Zr$_3$S$_4$Se$_2$ (space group P$\bar{3}$m1), neutral zirconium vacancy (VZr) (next to 6 S), 36-atom supercell
functional: mTASK
remark: doubtful: the moment doesn't fit the electron count, so bands are partly filled on this k-mesh
net μ$_{spin}$ per cell: 3.027 μ_B
largest local magnetic moment (spin contribution): 0.394 μ_B